DFT results

Co(CO)3(NO)(ads) on CoSi2(110) with Co/Si termination; RPBE//rev-vdW-DF2 (remark: the same calculation in rev-vdW-DF2 missed its lab check on binding energies; a bond is so stretched that an adsorbate may be little more than its pieces; a ligand is bound by another atom than usual); harmonic free energy of adsorption at 10 Pa (200 °C): 0.57 eV; harmonic free energy of adsorption at 10 Pa (300 °C): 0.88 eV; harmonic free energy of adsorption at 10 Pa (400 °C): 1.18 eV
Al(CH3)2Cl adsorbed on the Al-terminated Ni2Al3(10-11) surface; rev-vdW-DF2 (remark: this method missed its lab check on binding energies); harmonic free energy of adsorption at 10 Pa (200 °C): -0.34 eV; harmonic free energy of adsorption at 10 Pa (300 °C): -0.06 eV; harmonic free energy of adsorption at 10 Pa (400 °C): 0.22 eV
CH3CHCH2 adsorbed on the Al-terminated NiAl(100) surface; RPBE//rev-vdW-DF2 (remark: the same calculation in rev-vdW-DF2 missed its lab check on binding energies); harmonic free energy of adsorption at 10 Pa (200 °C): 0.29 eV; harmonic free energy of adsorption at 10 Pa (300 °C): 0.56 eV; harmonic free energy of adsorption at 10 Pa (400 °C): 0.82 eV
Ni(EtCp)2 adsorbed on Ni/Si-terminated NiSi(010) (axes b < a < c); r2SCAN+rVV10//rev-vdW-DF2 (remark: the same calculation in rev-vdW-DF2 missed its lab check on binding energies); harmonic free energy of adsorption at 10 Pa (200 °C): -0.73 eV; harmonic free energy of adsorption at 10 Pa (300 °C): -0.39 eV; harmonic free energy of adsorption at 10 Pa (400 °C): -0.05 eV
CH2CHCHCCH2 adsorbed on Al/Cu-terminated η2-CuAl(001) (axes b < c < a); optB88-vdW//rev-vdW-DF2 (remark: the same calculation in rev-vdW-DF2 missed its lab check on binding energies); harmonic free energy of adsorption at 10 Pa (200 °C): -1.19 eV; harmonic free energy of adsorption at 10 Pa (300 °C): -0.89 eV; harmonic free energy of adsorption at 10 Pa (400 °C): -0.58 eV
cyclo[C(CH3)(SiH3)CHCHCHCH] adsorbed on Si-terminated HfSi(210) (axes b < c < a); optB88-vdW//rev-vdW-DF2 (remark: the same calculation in rev-vdW-DF2 missed its lab check on binding energies); harmonic free energy of adsorption at 10 Pa (200 °C): -0.52 eV; harmonic free energy of adsorption at 10 Pa (300 °C): -0.23 eV; harmonic free energy of adsorption at 10 Pa (400 °C): 0.07 eV
CH3Br adsorbed on the ScSi (010) face terminated by scandium and silicon (c axis shortest, b axis longest); optB88-vdW//rev-vdW-DF2 (remark: the same calculation in rev-vdW-DF2 missed its lab check on binding energies); harmonic free energy of adsorption at 10 Pa (200 °C): 0.31 eV; harmonic free energy of adsorption at 10 Pa (300 °C): 0.52 eV; harmonic free energy of adsorption at 10 Pa (400 °C): 0.74 eV
AlH2(CH3O) on the Al-terminated (110) surface of D0₂₃ ZrAl3; r2SCAN+rVV10//rev-vdW-DF2 (remark: the same calculation in rev-vdW-DF2 missed its lab check on binding energies); harmonic free energy of adsorption at 10 Pa (200 °C): -1.42 eV; harmonic free energy of adsorption at 10 Pa (300 °C): -1.15 eV; harmonic free energy of adsorption at 10 Pa (400 °C): -0.88 eV